First-principles data

According to PBEsol on HSE06 geometries, the V<sub>O</sub>-N<sub>O</sub> complex in α-Al<sub>2</sub>O<sub>3</sub> (q = +2, S = 1/2, approximately C1 symmetry) has a total aluminum spin population of 0.03 electrons, a total nitrogen spin population of 0.74 electrons and a total oxygen spin population of 0.23 electrons.